Computed values

DFT-r2SCAN gives Al4P2AsSb [I-4] a ΔHf of -0.6 eV atom⁻¹.
BEEF-vdW gives beta-SrCN2 [R-3m] (+1.8% shear strain between [11-20] and [0001]) a calculated smallest valence-to-conduction band gap at the same k-point of 4.141 eV.
DFT-PBEsol gives Sr6GeO8 [Fm-3m] a ΔHf of -2.6 eV atom⁻¹.
optB86b-vdW predicts that Ge2Pb7C [R3m] has a volume of 33 Å³/atom.
SevenNet-l3i5 (machine-learned potential) gives La2Gd2ON3 [Pm] (remark: without LO-TO splitting) a top zone-centre optical mode of 439 cm-1.
DFT-PBEsol predicts that Al2Ga2Sc3N7 [R-3m] has a ΔHf of -1.3 eV atom⁻¹.
DFT-PBEsol predicts that SrCa2LaNi [P4/mmm] (-2.25% biaxial strain in the (100) plane) (remark: without LO-TO splitting) has a top zone-centre optical mode of 217 cm-1.
r2SCAN+D3(BJ)-ATM predicts that NaP3 [I4/mcm] has a frequency of the lowest Γ-point optical mode (negative values denote imaginary frequencies) of 34.27 cm-1.
DFT (LDA) predicts that GaAlIn2S4 [I-42m] has a ΔHf of -0.8 eV atom⁻¹.
DFT-r2SCAN gives CsCl-type CsI (at 1 GPa) a polycrystalline Poisson's ratio ν (Hill average) of 0.260, a vL (polycrystal) of 2.538 km/s, a transverse sound velocity vt of the polycrystalline aggregate of 1.446 km/s and a Debye temperature derived from elastic moduli of 133.7 K. Experimentally, CsI (CsCl structure, Pm-3m) at ambient pressure has a Debye temperature of 126 K (298 K, from elastic constants, from room-temperature elastic constants). Experimentally, CsI (CsCl type, Pm-3m) at ambient pressure has a Poisson's ratio of 0.26, a longitudinal speed of sound of 2.225 km/s (286 K, Hill average of single-crystal elastic constants, ultrasonic pulse) and a transverse speed of sound of 1.276 km/s (286 K, Hill average from single-crystal constants, ultrasonic pulse).
DFT-PBEsol predicts that HgCs2ClBr3 [Immm] has a bulk modulus B of 16 GPa.
DFT-r2SCAN gives SnPt5Si [P4/mmm] a ρab (phonon-limited, 300 K) of 21.06 uOhm cm, a c-axis electron-phonon resistivity at 300 K of 13.77 uOhm cm, a λ of 0.121 and an electron mean free path λ (300 K) of 25.38 nm.
SCAN+rVV10 gives CrC4 [Pnnm] (on the lattice of CrB4) a density of states within about 0.4 eV of the Fermi energy of 0.363 states/eV per atom.
DFT-r2SCAN gives MgCdZn2Te4 [P-42m] a frequency of the lowest Γ-point optical mode (negative values denote imaginary frequencies) of 45.06 cm-1 and a mean high-frequency relative permittivity of 6.944.
PET-OMat-S (machine-learned potential) predicts that GaInB2N4 [I-42m] has a modulus of rigidity (Hill average) of 134.5 GPa, a Young's modulus (Voigt–Reuss–Hill average) of 334.7 GPa, a second-order elastic constant C11 of 337.3 GPa, a second-order elastic constant C12 of 144.0 GPa, a second-order elastic constant C13 of 147.7 GPa and a second-order elastic constant C33 of 420.8 GPa.
DFT-PBEsol gives KYO2 [P63/mmc] a ΔHf of -2.8 eV atom⁻¹.